a model fitted to full electron-phonon transport (PBEsol, on bands fitted to HSE06's, with spin-orbit coupling) predicts that antifluorite dipotassium selenide has a best power factor with holes, as a mean over directions, by a model fitted to full matrix elements of 0.7 μW/(cm K²).

a model fitted to full electron-phonon transport (PBEsol, on bands fitted to HSE06's, with spin-orbit coupling) predicts that A-lanthanum sesquioxide (carriers: both) has a best power factor with holes, as a mean over directions, by a model fitted to full matrix elements of 9.6 μW/(cm K²).

a model fitted to full electron-phonon transport (PBEsol, on bands fitted to HSE06's, with spin-orbit coupling) predicts that CsAu (caesium auride) in #221 (carriers: holes) has a best power factor with holes, as a mean over directions, by a model fitted to full matrix elements of 4.7 μW/(cm K²).